First-principles data

a-SiO2 (F coverage: 4.1 nm⁻²), reaction MoCl5 → MoCl4* + Cl* (opening one of the surface's Si-O bonds), lateral cell area: 1.45 nm²
functional: optB88-vdW//r2SCAN+rVV10
remark: not checked against measurements; one patch of a glass that a learned potential made; the slab has a lower form
energy change of reaction from isolated reactants to adsorbed products: -0.61 eV

Pt(CH3)* + H* → Pt* + CH4* on the Si-terminated PtSi(011) surface (lattice parameters b < a < c)
functional: r2SCAN+rVV10//rev-vdW-DF2
remark: this method puts whole depositions too far uphill
reaction energy E_rxn, non-interacting separate adsorbates: 0.78 eV

Mo(OH)F4(a) → MoF4(a) + OH(a) on the molybdenum (110) surface
functional: RPBE//rev-vdW-DF2
remark: this method puts whole depositions too far uphill
reaction energy E_rxn, non-interacting separate adsorbates: -0.48 eV

reaction Al(CH3CH(CH2)CH3)(CH2CHCH2)* → Al(CH2CHCH2)* + CH3CH(CH2)CH3* on Al/Co-terminated CoAl(110)
functional: optB88-vdW//rev-vdW-DF2
remark: this method puts whole depositions too far uphill
reaction energy E_rxn, non-interacting separate adsorbates: 0.34 eV

RuO3(OH)(a) → RuO3(a) + OH(a) on the ruthenium (10-15) surface
functional: r2SCAN+rVV10//rev-vdW-DF2
remark: this method puts whole depositions too far uphill
reaction energy E_rxn, non-interacting separate adsorbates: -0.67 eV

loss of one H atom from adsorbed CH3NH to the Co/Si-terminated CoSi(100) surface, leaving CH2NH* and H*
functional: rev-vdW-DF2
remark: not checked against measurements
reaction energy E_rxn, non-interacting separate adsorbates: 0.32 eV

CH3CH(CH3)N + O → CH3C(CH3)N + OH reaction with all species adsorbed on Ni(111)
functional: RPBE//rev-vdW-DF2
remark: not checked against measurements
reaction energy E_rxn, non-interacting separate adsorbates: 0.27 eV

rearrangement of Ti(NH3)I3* into Ti(NH2)(HI)I2* on the N/Ti termination of TiN(100)
functional: optB88-vdW//rev-vdW-DF2
remark: this method puts whole depositions too far uphill; a bond is so stretched that an adsorbate may be little more than its pieces
reaction energy E_rxn, non-interacting separate adsorbates: 1.26 eV

bare W(110), reaction Mo(CO)6 → Mo(CO)5* + CO* at a full inhibitor layer of trimethoxy(propyl)silane (bound by Si(nPr)(OMe)3 → SiC5H13O2* + CH2O* + ½ H2; 2.0 per nm²), less one molecule per cell,, 1.48 nm² cell
functional: optB88-vdW//r2SCAN+rVV10
remark: not checked against measurements; the reference layer relaxed to a lower form
energy change of reaction from isolated reactants to adsorbed products: -4.24 eV

the reaction BHOC(CF3)(CHC(CF3)(O))* → hfac* + BH* on Rh(211), hfac: hexafluoroacetylacetonate
functional: optB88-vdW//rev-vdW-DF2
remark: not checked against measurements
reaction energy E_rxn, non-interacting separate adsorbates: 0.13 eV

Al(N(CH3)2)Cl* → Al(N(CH3)2)* + Cl* on the Al/Ni-terminated NiAl(110) surface
functional: RPBE//rev-vdW-DF2
remark: this method puts whole depositions too far uphill
reaction energy E_rxn, non-interacting separate adsorbates: 0.79 eV

the reaction SiClF2* → SiF2* + Cl* on Si-terminated tetragonal MoSi2(112)
functional: r2SCAN+rVV10//rev-vdW-DF2
remark: not checked against measurements
reaction energy E_rxn, non-interacting separate adsorbates: -0.20 eV

AlHF* → AlH* + F* on the Al-terminated Al3Ta(110) surface
functional: RPBE//rev-vdW-DF2
remark: this method puts whole depositions too far uphill
reaction energy E_rxn, non-interacting separate adsorbates: 0.57 eV

Ti(CH3)2(ads) → Ti(CH3)(ads) + CH3(ads) on C49-TiSi2(021) (Si termination, a < c < b)
functional: optB88-vdW//rev-vdW-DF2
remark: this method puts whole depositions too far uphill; a bond is so stretched that an adsorbate may be little more than its pieces
reaction energy E_rxn, non-interacting separate adsorbates: -0.63 eV

otherwise hydrogen-terminated Si(110) surface, reaction Ge2H6(g) → GeH3* + GeH3* (dissociative adsorption; GeH3 goes to the Si atom and GeH3 to the Ge atom) at two bonded surface atoms (bare Si and bare Ge), 1.25 nm² slab cell
functional: r2SCAN+rVV10
remark: not checked against measurements; other bonds change too; the product isn't quite the equation's
product energy referenced to the separated reactants: -0.88 eV

H-terminated Si(100)-(2×1), one H per dimer atom, etch step F2(g) → 2 F (together on a further Si), with the surface's Si-Si and Si-H parted (the first reaction of F2 near the Si-Si dimer bond of (*Si)2(*SiH)SiF), lateral cell area of 1.18 nm²
functional: rev-vdW-DF2//r2SCAN+rVV10
remark: not checked against measurements; other bonds change too
energy of reaction, separated reactants to product: -7.13 eV